First-principles data

1. WZ Ga$_{0.67}$Sc$_{0.33}$N(0001) between Ti-terminated TiB$_2$(0001) plates with no voltage across them, 8 cation planes thick, ordered alloy with zigzag chains of the rarer cation, AlB2-type TiB2 strained to fit the film, single domain, at the interface that the polarization points away from: r²SCAN+rVV10 (remark: not checked against measurements; the electrode is strained by up to 5.3%; an interface reacted) areal density of N(film)–Ti(electrode) contacts 31.7 per nm², minimum distance between N in the film and Ti in the electrode 2.04 Å, average N(film)–Ti(electrode) contact distance 2.12 Å, areal density of Ga(film)–Ti(electrode) contacts 14.1 per nm², minimum distance between Ga in the film and Ti in the electrode 2.51 Å, average Ga(film)–Ti(electrode) contact distance 2.78 Å